Simulation summary

removal of OH from gaseous Cu(OH)2 to leave Cu(OH) by B2GP-PLYP-D3(BJ)//ωB97X-D3(BJ) (remark: not checked against measurements; the double hybrid and the other functionals disagree) → BDE(0 K) 2.29 eV
cubic diamond (carbon), point defect H_i, μi = μi(pure element) for every species by HSE06 hybrid DFT (remark: not checked against measurements) → formation energy (EF = Eg/2) 5.04 eV, q minimizing the formation energy E_f(q) at EF = Eg/2 above the VBM 0.00 e, ΔEf(q = +1) with the Fermi energy at the VBM 3.49 eV, ΔEf(q = 0) with the Fermi energy at the VBM 5.04 eV, ΔEf(q = -1) with the Fermi energy at the VBM 8.95 eV
isolated neutral Be–I atom pair, energy: CM frame, scattering: classical, potential: repulsive part, state: lowest found by scalar-relativistic MP2 (remark: not checked against measurements) → transport cross-section σtr at E = 100 eV 2.71 Å², transport cross-section σtr at E = 300 eV 1.43 Å², transport cross-section σtr at E = 1000 eV 0.626 Å²
In-doped wurtzite AlN with In on 8.33% of cation sites, cell relaxed to zero stress, single Al44In4N48 SQS, all units switched together via the layered hexagonal phase by DFT (PBEsol) (remark: the same calculation in r2SCAN+rVV10 missed its lab check; real films switch at far lower fields) → homogeneous-switching coercive field from the path's steepest slope, forward 29.7 MV/cm, intrinsic coercive field for backward switching, from the steepest slope of the energy path 30.0 MV/cm
In-Ga-Zn oxide (amorphous, 2:1:2 metal atomic ratio), In atom (bonded to 6 O; 3.38 Å from the defect) at interstitial H (charge -1; as a hydroxyl; nearest metals Ga at 2.3 Å, In at 2.4 Å, Zn at 2.7 Å, In at 2.7 Å and Zn at 2.8 Å) by r2SCAN meta-GGA (remark: such values missed their lab check, which had only other elements; a learned potential made the glass; it may ionize in a larger cell; metals trap two of the electrons, and in HSE06 such forms are almost never as stable as charge +1) → ¹¹⁵In nuclear quadrupole coupling constant (C_Q) 145 MHz, quadrupole asymmetry parameter η 0.74
TiO2 in the rutile structure, (001) film biaxially strained by -2%, space group P42/mnm, indexed on the ideal rutile cell with a ≤ b by r2SCAN+rVV10 (remark: this method missed its lab check; r2SCAN+rVV10 missed a lab check of how strain shifts anatase's soft mode; undoped rutile TiO2 comes out much too soft) → soft-mode frequency along the a axis 143 cm^-1, soft-mode wavenumber along b 143 cm^-1, frequency of the soft mode polarized along c 137 cm^-1, soft-mode share of the a-axis lattice permittivity 0.96, Δε_soft/ε_ion along b 0.96, soft-mode fraction of the ionic dielectric constant along c 1
pristine Ru(0001) slab, band of the antisymmetric Ru-O stretch of O bonded to three Ru (4 modes per cell) at the reacting site after the step O2 → O* + O* (O2 dissociates at its O-O bond), cell area 1.0 nm² by DFT (PBEsol) (remark: the product may have lower forms) → mean length of the bonds involved in the stretch 1.991 Å
a-In-Zn-O (In:Zn = 1:2) containing an O_i defect, at a site where it rests at charge 0 as a peroxide ion, with O bonded to In at 2.18 Å, In at 2.23 Å, In at 2.32 Å, and O bonded to Zn at 2.02 Å, Zn at 2.05 Å, Zn at 2.27 Å, Fermi level at the conduction band minimum, against ½O2 by HSE06 (relaxed in HSE06) (remark: a learned potential made the glass; not checked against measurements, and a related check on crystals missed; one site in one model; includes a lasting rearrangement of the glass) → defect formation energy, q = 0 0.72 eV
reactant complex of the gas-phase protolysis Ir(EtCp)(chd) + HCl → Ir(chd)Cl + EtCpH, singlet; EtCpH: 1-ethylcyclopentadiene, chd: 1,3-cyclohexadiene by ωB97M-V//ωB97X-D3(BJ) (remark: not checked against measurements) → ΔH_298 with respect to the isolated reactants -25.4 kJ/mol
gas-phase dissociation Ph → C6H4 (SMILES c1ccccc#1) + H, parent molecule: phenyl radical by r2SCAN-D4//ωB97X-D3(BJ) (remark: not checked against measurements) → BDE(0 K) 3.79 eV
Ta48Al12C40 in amorphous form, melt-quench model by r2SCAN on PBEsol geometries (remark: some light atoms bonded to each other; one sample is partly crystalline; a learned potential made the glass) → DOS at EF 0.33 states/(eV atom)
gaseous [NbF5]2, name: niobium pentafluoride dimer by binary-encounter-Bethe (BEB) theory on Hartree-Fock orbitals with an ωB97M-V threshold (remark: not checked against measurements; its ionization threshold is unsure; Hartree-Fock's electronic state may differ from DFT's) → rate coefficient for ionization by electron impact (Maxwell–Boltzmann distribution, k_BT_e = 2 eV) 1.5e-17 m³/s, rate coefficient for ionization by electron impact (Maxwell–Boltzmann distribution, k_BT_e = 3 eV) 3.3e-16 m³/s, rate coefficient for ionization by electron impact (Maxwell–Boltzmann distribution, k_BT_e = 5 eV) 4.9e-15 m³/s, rate coefficient for ionization by electron impact (Maxwell–Boltzmann distribution, k_BT_e = 10 eV) 4.9e-14 m³/s
GaAs [F-43m], Ga vacancy at the As core of the 90° Shockley partial, Burgers vector 1/6⟨112⟩, line along ⟨110⟩, glide plane (111), core structure: glide set, with the double-period reconstruction, one defect per 16.0 Å of line by dielectric-dependent r2SCAN hybrid on r2SCAN geometries (remark: the same calculation in r2SCAN missed its lab check in Si; includes the potential of a charged line, which depends on the cell) → dislocation binding energy with the Fermi level at the middle of the band gap, positive if attractive, defect charge -2 in the bulk and -3 at the dislocation core 1.94 eV
AbA BcB AbA BcB polytype of 4-layer MoS2, stacking read from the bottom up, capitals denote anions, perpendicular displacement field D/ε0, positive from bottom to top, ions clamped by HSE06 on r2SCAN+rVV10 geometries (remark: not checked against measurements) → out-of-plane electronic polarizability per unit area divided by ε_0 (slope of potential step vs. field) 20.30 Å
SiON wet-etch step in which H3PO4 cleaves the Si-N bond of the model cluster Si(NHSiH3)(OSiH3)(OH)-NHSiH3 in water, 3 additional explicit water molecules, 1 M etchant, associative mechanism by r2SCAN-D4/SMD//B3LYP-D4 (remark: this method missed its lab check; the change with temperature is unreliable; ωB97M-V's Si-N barriers are far below those from measured etch rates) → per-bond log10 TST rate (rate in s⁻¹) for 1 M etchant at T = 80 °C 4.4, per-bond log10 TST rate (rate in s⁻¹) for 1 M etchant at T = 160 °C 3.7
CHNH2* -> CHNH* + H* on RhSi(011) with the MnP structure, Si-terminated, in the b < a < c setting by optB88-vdW//rev-vdW-DF2 (remark: not checked against measurements) → ΔrE for separately adsorbed species -0.17 eV